First-principles data

Formula, System, Method, Remark, Result
a Si dangling bond (backed by two Ge and one Si) near the interface of HfO2/SiO2 on Si0.75Ge0.25(001) strained to Si, "0.6 Å into the Si0.75Ge0.25 from interface 4, the lower (001) face of Si0.75Ge0.25 against SiO2, total charge 0, reaction: Si-H + H′2 → Si-H′ + HH′", DFT-HSE06, "one path at one site in one model; more than one step, with one saddle converged; this method missed its lab check", forward activation energy 2.83 eV; energy of the transition state relative to the final state 2.83 eV
H_i in a-In-Ga-Zn-O (In:Ga:Zn = 2:2:1), -, DFT-HSE06, a learned potential made the glass; not checked against measurements; in r2SCAN it would probably ionise first at some sites, "site-to-site standard deviation of the lowest H hopping barrier, metal-to-metal hops, q = -1 0.29 eV"
reduced-density amorphous InGaZnO4 (ρ = 5.53 g cm⁻³), "Ga atom (neighbours O at 1.80, 1.82 and 1.95 Å; H at 1.59 Å; nearest metal Zn at 3.00 Å; 1.59 Å from the defect) at an O vacancy holding one H (charge -1; as H on metal; the missing O was bonded to 1 Ga and 2 Zn; nearest metals Ga at 1.8 Å, Zn at 2.1 Å, Zn at 2.6 Å, In at 2.9 Å and Ga at 3.1 Å)", DFT-r2SCAN, "not checked against measurements; a learned potential made the glass; the structure isn't a minimum in HSE06; it may ionize in a larger cell; metals trap two of the electrons, and in HSE06 such forms are almost never as stable as charge +1; includes a lasting rearrangement of the glass; without the cell's charged background, about 0.2 eV higher per unit of positive charge; with the core hole its sign may differ", "initial-state Ga 1s core-level binding energy shift relative to the Ga average in the defect-free film 0.14 eV; ΔEB(Ga 1s, initial state) with respect to the same site in the defect-free cell 0.28 eV"
O_i in a-In-Ga-Zn-O (In:Ga:Zn = 3:2:1), "at a site where it rests at charge 0 as a peroxide ion, with O bonded to Ga at 1.89 Å, Ga at 2.06 Å, and O bonded to Ga at 2.08 Å, In at 2.15 Å, In at 2.34 Å", HISS, "a learned potential made the glass; not checked against measurements, and a related check on crystals missed; one site in one model", (0/2-) level's depth below the conduction band minimum 1.13 eV; (0/2-) level relative to the valence band maximum 2.36 eV